Simulation summary

CsInO6Zr2 (C2/m) by r2SCAN+rVV10 -> density 5.14 g/cm³, energy above competing phases 43 meV/atom, cohesive energy 6.21 eV/atom
CsGe4LaRh4 (P4/mmm) by r²SCAN -> volume 22.0 Å³/atom
CaF8Nd8S9 (Amm2) by r²SCAN -> formation energy -3.25 eV/atom
4H-SiC, doped with 10^19.3 cm⁻³ Al, grown at 2175 °C with anion share 1 and 10^−1 bar of hydrogen by HSE06 defect energies in mass action (remark: hydrogen from H2 or its compound with the anion, whichever gives it the lower chemical potential; in holes, at the solubility limit) -> log10 of the doping limit per cm³ 19.33
Br3ClK2Sr (P-4) by r²SCAN -> volume 31.6 Å³/atom
ordered Cs0.5Rb0.5PbF3 (Pmc21), element: F, temperature: 800, vacancies: 0 by PET-MAD corrected by r2SCAN, by classical dynamics (remark: an upper limit, from simulated cells that differ widely) -> log10 of F's tracer diffusion coefficient (or its upper limit) at 800 K in the perfect crystal, in dynamics under a potential corrected by DFT -6.43 cm²/s, log ionic conductivity of F (or its upper limit) at 800 K in the perfect crystal -1.72 log₁₀ of S/cm
tetragonal InSe2Tl (I4/mcm) by r2SCAN+rVV10 -> magnetic moment 0.00 μB/atom
CsCuS3Te (P213) by r2SCAN+rVV10 -> density 3.74 g/cm³, energy above competing phases 7 meV/atom, cohesive energy 3.31 eV/atom